First-principles data

TaNb3Ru4 (I4/mmm) by optPBE-vdW (remark: doubtful: the cell and its end members may not have kept one structure) → ΔH_mix relative to TaRu (P4/mmm) and NbRu (P4/mmm) -0.412 meV per atom